DFT results

crystal & case & method & remark & ¹⁷O quadrupolar coupling constant C_Q [MHz] \\
\hline
amorphous InGaZnO₄ generated with a cooling rate of 270 K/ps & O atom (bonded to 2 Ga and 1 Zn; 3.66 Å from the defect) at interstitial H (charge +1; as a hydroxyl; nearest metals Zn at 2.5 Å, Zn at 2.5 Å, In at 2.7 Å, Ga at 3.0 Å and Ga at 3.0 Å) & HSE06 on r2SCAN geometries & such values missed their lab check; a learned potential made the glass & 5.29 \\